compound	symmetry	case	functional	remark	result
trigonal Sn2SeS3	P-3m1	-	PBE+D3(BJ)	-	mean atomic volume 23.3 Å3/atom
tetragonal MnAuIn4	I422	-	DFT-PBE	-	net magnetic moment μ 0.57 μB/atom
monoclinic In2AlPAs2	Cm	(010) surface plane, 4.2 Å film	DFT-PBE	-	electron affinity 3.56 eV
cubic perovskite rubidium magnesium fluoride	Pm-3m	neutral magnesium vacancy (V_Mg), 40-atom cell	r²SCAN+rVV10	-	cell spin magnetic moment 2 Bohr magnetons; maximum local spin moment 0.217 Bohr magnetons
monoclinic Pd5Cu2	C2/m	(100) surface plane, 10.9 Å film	DFT-PBEsol	doubtful: it includes the strain energy of another functional's geometry	surface energy per unit area 1.87 J/m²
tetragonal SiGe	I-4m2	neutral germanium vacancy (V_Ge) (next to 2 Ge and 2 Si), 30-atom cell, Si-rich	DFT-PBE	doubtful: it includes the strain energy of another functional's geometry	defect formation enthalpy ΔHf 2.70 eV
hexagonal SnGe3	P-6m2	substitutional indium impurity at the tin site (In_Sn), 12.5% In	DFT (LDA)	-	computed energy gap between occupied and unoccupied states 0.000 eV
orthorhombic SnSi3Ge4	Pmm2	-	PBE0	-	computed widest band gap in the vicinity of the Fermi level 1.396 eV; computed energy gap between occupied and unoccupied states 1.396 eV
Ge2SiN4	R3m	C substituting for N (site 4 of 4), 6.25% C	DFT-PBEsol	doubtful	cell spin magnetic moment 0.374 Bohr magnetons; maximum local spin moment 0.110 Bohr magnetons
tetragonal Mo2CuNiAl8	P4/mmm	-	PW91	doubtful: it includes the strain energy of another functional's geometry	E_form -0.28 eV/atom
monoclinic Na6ZnSn2	C2/m	(010) surface plane, 8.1 Å film	DFT-PBE	doubtful: it includes the strain energy of another functional's geometry	surface energy per unit area 0.44 J/m²
hexagonal ZrTiRe4	P6_3mc	-	AM05	doubtful: it includes the strain energy of another functional's geometry	formation energy referenced to the P63/mmc phases of ZrRe2 and TiRe2 4.035 meV/atom
monoclinic Al2Ga2CO4	Cc	-	DFT-PBEsol	-	me* 0.34 m0
MgGeN2	P3m1	(11-20) surface, 9.6 Å film	DFT-PBE	doubtful: it includes the strain energy of another functional's geometry	surface energy per unit area 1.01 J/m²
tetragonal CoNiSi4	P4/mmm	(101) surface plane, 12.3 Å film	SevenNet-l3i5 (machine-learned potential)	-	surface energy per unit area 1.15 J/m²
zinc metagermanate ilmenite	-	-	HSE06@PBE	-	computed minimum direct band gap 4.481 eV